compound & symmetry & system & theory & length of the most stretched Ru–Ru bond at 0% tensile strain [Å] & length of the most stretched Ru–Ru bond at 1.2% tensile strain [Å] & length of the most stretched Ru–Ru bond at 3% tensile strain [Å] & length of the most stretched Ru–Ru bond at 6% tensile strain [Å] \\
\hline
Ru (ruthenium metal) & #194 & under uniaxial strain perpendicular to (0001), in-plane lattice parameters fixed & DFT-r2SCAN & 2.641 & 2.662 & 2.693 & 2.745 \\